First-principles data

Q: What does PBE give for B2CoFe (Amm2, orthorhombic)?
A: The density of states N(E) averaged over approximately EF ± 0.2 eV is 0.627 states/eV per atom, the average vF is 2.053 10⁵ m/s, the spin polarisation of the electronic states near the Fermi level is -29.72 % and the largest atomic spin magnetic moment is 0.973 μB.

Task: estimate the TPSS result for Al2RhRu (P4/mmm, tetragonal) (+1% strain applied along the [110] axis).
Answer: density of states N(E) averaged over approximately EF ± 0.2 eV 0.425 states/eV per atom and average vF 5.265 10⁵ m/s

Q: What does SCAN give for Nb2W (Fmmm, orthorhombic)?
A: The density of states N(E) averaged over approximately EF ± 0.2 eV is 0.863 states/eV per atom and the average vF is 5.935 10⁵ m/s.

Task: estimate the PBEsol result for NbSi2 (P6/mmm).
Answer: density of states N(E) averaged over approximately EF ± 0.2 eV 0.503 states/eV per atom and total-energy difference E − E_P6422 476.6 meV/atom